Simulation summary

Task: estimate the transition-state theory on HSE06-D3(BJ)//r2SCAN+rVV10 result for the reaction O-[C3H9Si]* + GaMe3 → O-GaMe2* + [C3H9Si]Me (GaMe3 = trimethylgallium) at a full inhibitor layer of (dimethylamino)trimethylsilane (bound by SiMe3(NMe2) + H* → SiC3H9* + C2H7N; 2.5 per nm²), less one molecule per cell, on amorphous HfO₂ surface with an OH density of 6.7 nm⁻² (1.19 nm² surface unit cell, gas-phase pressure of 10 Pa) (remark: not checked against measurements; one patch of a glass that a learned potential made; with estimated vibrations).
Answer: log10 of net reaction events per site per second at 150 °C, disregarding competing reactions -17.6, log10 of net reaction events per site per second at 250 °C, disregarding competing reactions -14.7 and log10 of net reaction events per site per second at 350 °C, disregarding competing reactions -12.7

Q: What does transition-state theory on rev-vdW-DF2//r2SCAN+rVV10 give for the reaction Mo(PhEt)2 → C16H19Mo* + H* (by C-H scission; Mo(PhEt)2 = bis(ethylbenzene)molybdenum) at a full inhibitor layer of butanethiol (bound by BuSH → C4H9S* + ½ H2; 6.1 per nm²), less one molecule per cell, on clean (110) facet of W (1.48 nm² surface unit cell, gas-phase pressure of 10 Pa) (remark: not checked against measurements; a structure isn't fully relaxed; an unconfirmed saddle; assumes that the H is carried off; the reference layer relaxed to a lower form; with estimated vibrations)?
A: The log10 of net reaction events per site per second at 150 °C, disregarding competing reactions is -15.5, the log10 of net reaction events per site per second at 250 °C, disregarding competing reactions is -13.1 and the log10 of net reaction events per site per second at 350 °C, disregarding competing reactions is -11.5.

Q: What does transition-state theory on r2SCAN+rVV10 give for the reaction Al(iBu)3 → AlC8H18* + C4H8* + H* (in which further bonds part too; Al(iBu)3 = triisobutylaluminium) on clean (111) facet of Cu (1.48 nm² surface unit cell, gas-phase pressure of 10 Pa) (remark: this method missed its lab check on sticking probabilities; a by-product's leaving isn't counted; a lower path may exist; assumes that the H is carried off; other bonds change too)?
A: The log10 of net reaction events per site per second at 150 °C, disregarding competing reactions is 3.0, the log10 of net reaction events per site per second at 250 °C, disregarding competing reactions is 4.1, the log10 of net reaction events per site per second at 350 °C, disregarding competing reactions is 4.2 and the log10 of net reaction events per site per second at 450 °C, disregarding competing reactions is 4.1.

Q: What does transition-state theory on rev-vdW-DF2//r2SCAN+rVV10 give for the reaction O-[C3H9Si]* + Cu(hfac)2 → O-Cu(hfac)* + [C3H9Si]hfac (Cu(hfac)2 = bis(hexafluoroacetylacetonato)copper) at a full inhibitor layer of (dimethylamino)trimethylsilane (bound by SiMe3(NMe2) + H* → SiC3H9* + C2H7N; 0.7 per nm²) on methyl-terminated amorphous SiO₂ with residual OH (2.8 Si-CH₃ and 1.4 OH per nm²), a model of SiOCH (1.45 nm² surface unit cell, gas-phase pressure of 10 Pa) (remark: not checked against measurements; an unconfirmed saddle; crowded by its periodic images; one patch of a glass that a learned potential made; the slab may have a lower form; with estimated vibrations)?
A: The log10 of net reaction events per site per second at 150 °C, disregarding competing reactions is -17.8, the log10 of net reaction events per site per second at 250 °C, disregarding competing reactions is -14.9 and the log10 of net reaction events per site per second at 350 °C, disregarding competing reactions is -12.8.

Q: What does transition-state theory on r2SCAN+rVV10 give for the reaction [C6H6N]* + Ru(cymene)(chd) → [C6H6N]Ru(cymene)* + chd (Ru(cymene)(chd) = (1,3-cyclohexadiene)(p-cymene)ruthenium) at a full inhibitor layer of aniline (bound by aniline → C6H6N* + ½ H2; 4.5 per nm²), less one molecule per cell, on bare TiN(100) surface (1.78 nm² surface unit cell, gas-phase pressure of 10 Pa) (remark: not checked against measurements; a spectator ligand has slipped on or left its metal; an unconfirmed saddle; its electronic state is in doubt; with estimated vibrations)?
A: The log10 of net reaction events per site per second at 150 °C, disregarding competing reactions is -23.3, the log10 of net reaction events per site per second at 250 °C, disregarding competing reactions is -19.3 and the log10 of net reaction events per site per second at 350 °C, disregarding competing reactions is -16.6.

Q: What does transition-state theory on rev-vdW-DF2//r2SCAN+rVV10 give for the reaction [C6H6N]* + MoO2Cl2 → Cl* + [C6H6N]MoO2Cl* at a full inhibitor layer of aniline (bound by aniline → C6H6N* + ½ H2; 4.0 per nm²) on Ru(0001)-(2×2)-O (0.25 ML, hcp sites) (1.76 nm² surface unit cell, gas-phase pressure of 10 Pa) (remark: not checked against measurements; from a constrained structure, not a true saddle; the product can fall back, so it assumes a further step that takes 1 s; with estimated vibrations)?
A: The log10 of net reaction events per site per second at 250 °C, disregarding competing reactions is -22.0, the log10 of net reaction events per site per second at 400 °C, disregarding competing reactions is -20.1 and the log10 of net reaction events per site per second at 550 °C, disregarding competing reactions is -18.8.